Calculated properties

Ca₃N₆UZr₂ [C2/m] by DFT (r2SCAN) -> N(E_F) 0.26 per eV per atom
Mn₁₂Tm [I4̄m2] by DFT (r2SCAN) -> N(E_F) 0.34 per eV per atom
Au₁₀Mg₆Zn [P3̄1m] by DFT (r2SCAN) -> N(E_F) 0.33 per eV per atom
Zr6CuC4 [Cmcm] by DFT (r2SCAN) -> N(E_F) 0.38 per eV per atom
Co₂Ga₄Zr₃ [C2/m] by DFT (r2SCAN) -> N(E_F) 0.44 per eV per atom
La₂Pd₃Sn₄Zn [P4̄m2] by DFT (r2SCAN) -> N(E_F) 0.38 per eV per atom
C₂SeTi₄ [Cmcm] by DFT (r2SCAN) -> N(E_F) 0.59 per eV per atom
Rh₆Si₄Zr [P6̄m2] by DFT (r2SCAN) -> N(E_F) 0.34 per eV per atom
Ag₂GaSc [P6₃/mmc] by DFT (r2SCAN) -> N(E_F) 0.58 per eV per atom
Ir₆Ru₂V [C2/m] by DFT (r2SCAN) -> N(E_F) 0.95 per eV per atom
Sc5Pd4In [P4/mmm] by DFT (r2SCAN) -> N(E_F) 0.61 per eV per atom
CCaCo [P2₁/c] by DFT (r2SCAN) -> N(E_F) 0.14 per eV per atom